Simulation summary

When an In atom occupying a Nb lattice site (site 1 of 2) in monoclinic NbTe$_{2}$ (space group No. 12) (1/9 substitution) is calculated with PBE+D3(BJ), the density of states within about 0.4 eV of the Fermi energy is 0.458 states/eV per atom.